First-principles data

Within harmonic transition-state theory on optB88-vdW//rev-vdW-DF2, CH₃C(CH₂)N(a) → CH₃CN(a) + CH₂(a), NiSi(111), Ni/Si termination (remark: the same calculation in rev-vdW-DF2 missed its lab check on barriers; the surface itself rearranges) is found to have a base-10 logarithm of the forward reaction rate constant in s⁻¹ at 200 °C of -3.3, a base-10 logarithm of the forward reaction rate constant in s⁻¹ at 300 °C of -0.5, a base-10 logarithm of the forward reaction rate constant in s⁻¹ at 400 °C of 1.5 and a lg(k_rev/s⁻¹) at 300 °C, site-normalised, unit coverages of 0.2. Within harmonic transition-state theory on RPBE//rev-vdW-DF2, CH₂C(C)N* → CH₂CC* + N* on the Si-terminated (101̄1) surface of hexagonal MoSi₂ is found to have a base-10 logarithm of the forward reaction rate constant in s⁻¹ at 200 °C of -1.9, a base-10 logarithm of the forward reaction rate constant in s⁻¹ at 300 °C of 0.8, a base-10 logarithm of the forward reaction rate constant in s⁻¹ at 400 °C of 2.7 and a lg(k_rev/s⁻¹) at 300 °C, site-normalised, unit coverages of 4.8. Within harmonic transition-state theory on rev-vdW-DF2, CH₂CHCHC(ads) → CHCHCHC(ads) + H(ads) on Si-terminated CoSi₂(111) (remark: this method missed its lab check on barriers) is found to have a base-10 logarithm of the forward reaction rate constant in s⁻¹ at 200 °C of 8.6, a base-10 logarithm of the forward reaction rate constant in s⁻¹ at 300 °C of 9.4, a base-10 logarithm of the forward reaction rate constant in s⁻¹ at 400 °C of 9.9 and a lg(k_rev/s⁻¹) at 300 °C, site-normalised, unit coverages of 7.8. Within harmonic transition-state theory on rev-vdW-DF2, the reaction H2* + F* → HF* + H* on Al-terminated γ-TiAl(110) (remark: this method missed its lab check on barriers; only an estimate, as no saddle converged) is found to have a log₁₀(k1/s⁻¹), forward step, per site with θ = 1 for each adsorbed reactant, T = 200 °C of -1.8, a log₁₀(k1/s⁻¹), forward step, per site with θ = 1 for each adsorbed reactant, T = 300 °C of 0.4, a log₁₀(k1/s⁻¹), forward step, per site with θ = 1 for each adsorbed reactant, T = 400 °C of 2.0 and a lg(k_rev/s⁻¹) at 300 °C, site-normalised, unit coverages of 8.4. bond cleavage in adsorbed SiI₃OC(CH₃)(CHC(CH₃)(O)) yielding the adsorbates SiI₂OC(CH₃)(CHC(CH₃)(O)) and I on the Si-terminated (011) facet of the MnP-type phase of RhSi (cell edges b < a < c) was studied in harmonic transition-state theory on optB88-vdW//rev-vdW-DF2 (remark: the same calculation in rev-vdW-DF2 missed its lab check on barriers; a lower, chelated state may have been missed), where its base-10 logarithm of the forward reaction rate constant in s⁻¹ at 200 °C equals 10.6, its base-10 logarithm of the forward reaction rate constant in s⁻¹ at 300 °C equals 11.0 and its base-10 logarithm of the forward reaction rate constant in s⁻¹ at 400 °C equals 11.4. Within harmonic transition-state theory on r2SCAN+rVV10//rev-vdW-DF2, *SiCl₃ → *SiCl₂ + *Cl over Mo(321) (remark: the same calculation in rev-vdW-DF2 missed its lab check on barriers; a reactant or product has no intact minimum; further bonds break past the saddle) is found to have a base-10 logarithm of the forward reaction rate constant in s⁻¹ at 200 °C of 11.6, a base-10 logarithm of the forward reaction rate constant in s⁻¹ at 300 °C of 11.8 and a base-10 logarithm of the forward reaction rate constant in s⁻¹ at 400 °C of 11.9. Within harmonic transition-state theory on rev-vdW-DF2, Ir(CH₃C(O)CC(CH₃)O)* → Ir* + CH₃C(O)CC(CH₃)O* on Ir(211) (remark: this method missed its lab check on barriers; no saddle, and the path may rise further) is found to have a base-10 logarithm of the forward reaction rate constant in s⁻¹ at 200 °C of 6.5, a base-10 logarithm of the forward reaction rate constant in s⁻¹ at 300 °C of 7.5, a base-10 logarithm of the forward reaction rate constant in s⁻¹ at 400 °C of 8.3 and a lg(k_rev/s⁻¹) at 300 °C, site-normalised, unit coverages of 5.9. Within harmonic transition-state theory on rev-vdW-DF2, the reaction Ir(acac)3* → Ir(CH3C(O)CHC(CH2)O)(acac)2* + H* on Si-terminated IrSi(011) (axes b < a < c) (acac: acetylacetonate) (remark: this method missed its lab check on barriers; the barrier may be too low, as DFT didn't follow the whole path) is found to have a base-10 logarithm of the forward reaction rate constant in s⁻¹ at 200 °C of 1.0, a base-10 logarithm of the forward reaction rate constant in s⁻¹ at 300 °C of 2.9, a base-10 logarithm of the forward reaction rate constant in s⁻¹ at 400 °C of 4.2, a lg(k_rev/s⁻¹) at 300 °C, site-normalised, unit coverages of -8.9 and a log10 of the reactive sticking coefficient at 300 °C of -1.5. Within harmonic transition-state theory on rev-vdW-DF2, CHNC(CH₃)NC(a) → CH₃C(N)NC(a) + CH(a), CoAl(110), Al/Co termination (remark: this method missed its lab check on barriers) is found to have a base-10 logarithm of the forward reaction rate constant in s⁻¹ at 200 °C of 2.9, a base-10 logarithm of the forward reaction rate constant in s⁻¹ at 300 °C of 4.6 and a base-10 logarithm of the forward reaction rate constant in s⁻¹ at 400 °C of 5.8. Within harmonic transition-state theory on optB88-vdW//rev-vdW-DF2, the reaction CH3CH2C* → CH3CHC* + H* on Ru/Si-terminated CsCl-type RuSi(110) (remark: the same calculation in rev-vdW-DF2 missed its lab check on barriers) is found to have a base-10 logarithm of the forward reaction rate constant in s⁻¹ at 200 °C of 9.0, a base-10 logarithm of the forward reaction rate constant in s⁻¹ at 300 °C of 9.7, a base-10 logarithm of the forward reaction rate constant in s⁻¹ at 400 °C of 10.1 and a lg(k_rev/s⁻¹) at 300 °C, site-normalised, unit coverages of 9.1. Rh(C₂H₅)(CO)₂(a) → Rh(CO)₂(a) + C₂H₅(a), RhAl(110), Al/Rh termination was studied in harmonic transition-state theory on rev-vdW-DF2 (remark: this method missed its lab check on barriers), where its base-10 logarithm of the forward reaction rate constant in s⁻¹ at 200 °C equals 6.6, its base-10 logarithm of the forward reaction rate constant in s⁻¹ at 300 °C equals 7.8, its base-10 logarithm of the forward reaction rate constant in s⁻¹ at 400 °C equals 8.6 and its lg(k_rev/s⁻¹) at 300 °C, site-normalised, unit coverages equals 5.0. the surface dissociation step CH₃CH₂CH₂C* + * → CH₃CH₂CHC* + H* on N/Ti-terminated TiN(100) was studied in harmonic transition-state theory on RPBE//rev-vdW-DF2, where its base-10 logarithm of the forward reaction rate constant in s⁻¹ at 200 °C equals 3.0, its base-10 logarithm of the forward reaction rate constant in s⁻¹ at 300 °C equals 4.7, its base-10 logarithm of the forward reaction rate constant in s⁻¹ at 400 °C equals 5.9 and its lg(k_rev/s⁻¹) at 300 °C, site-normalised, unit coverages equals 7.6. Within harmonic transition-state theory on optB88-vdW//rev-vdW-DF2, Mo(PF₃)₂(ads) → Mo(PF₃)(ads) + PF₃(ads) on Mo₃Si(110) with Si termination (remark: the same calculation in rev-vdW-DF2 missed its lab check on barriers) is found to have a base-10 logarithm of the forward reaction rate constant in s⁻¹ at 200 °C of 2.6, a base-10 logarithm of the forward reaction rate constant in s⁻¹ at 300 °C of 4.6, a base-10 logarithm of the forward reaction rate constant in s⁻¹ at 400 °C of 6.0 and a lg(k_rev/s⁻¹) at 300 °C, site-normalised, unit coverages of 4.7. Within harmonic transition-state theory on r2SCAN+rVV10//rev-vdW-DF2, the reaction CH3CO* → CH3* + CO* on Ni-terminated δ-Ni2Si(100) (axes b < a < c) (remark: the same calculation in rev-vdW-DF2 missed its lab check on barriers) is found to have a base-10 logarithm of the forward reaction rate constant in s⁻¹ at 200 °C of 3.9, a base-10 logarithm of the forward reaction rate constant in s⁻¹ at 300 °C of 5.6, a base-10 logarithm of the forward reaction rate constant in s⁻¹ at 400 °C of 6.9 and a lg(k_rev/s⁻¹) at 300 °C, site-normalised, unit coverages of 0.1. Within harmonic transition-state theory on rev-vdW-DF2, the dissociation step H₂(a) → 2 H(a) on Ru(101̄5) bearing an adlayer of 2.4 EtCp per square nanometre (1.69 nm² surface supercell) (remark: this method missed its lab check on clean surfaces' barriers; it may split as it lands) is found to have a base-10 logarithm of the forward reaction rate constant in s⁻¹ at 200 °C of 13.0, a base-10 logarithm of the forward reaction rate constant in s⁻¹ at 300 °C of 13.1 and a base-10 logarithm of the forward reaction rate constant in s⁻¹ at 400 °C of 13.1. the reaction Ir(CH2CHCH)* → Ir* + CH2CHCH* on Al/Ir-terminated IrAl(110) was studied in harmonic transition-state theory on rev-vdW-DF2 (remark: this method missed its lab check on barriers), where its base-10 logarithm of the forward reaction rate constant in s⁻¹ at 200 °C equals 0.3, its base-10 logarithm of the forward reaction rate constant in s⁻¹ at 300 °C equals 2.6, its base-10 logarithm of the forward reaction rate constant in s⁻¹ at 400 °C equals 4.2 and its lg(k_rev/s⁻¹) at 300 °C, site-normalised, unit coverages equals 10.1.